Simulation summary

## NaMgBO3 (C2/c)
r2SCAN results
formation energy per atom: -2.62 eV atom⁻¹

## Ca4Ta2O9 (P-3c1)
r2SCAN, Reuss's bound at 300 K results
BR (300 K, r2SCAN): 121.1 GPa

## NaGdCu6O8 (Pm-3)
r2SCAN+U results
largest atomic magnetic moment: 6.87 μB
μ_0M_s: 0.00 T
energetic preference for ferromagnetism over the lowest-lying alternative ordering: -63.4 meV per magnetic atom

## Cu2CdSnTe2S2 (C2)
r2SCAN+rVV10, Reuss's bound at 300 K results
BR (300 K, r2SCAN): 59.6 GPa